When LaCoO3 [P-1] (substrate: SrTiO3(001)) is calculated with r2SCAN+U, the in-plane strain for the best simple epitaxial match to (001)-oriented SrTiO3 is 2.8 % and the minimum matching area on SrTiO3(001) within 2% lattice mismatch is 153 Å².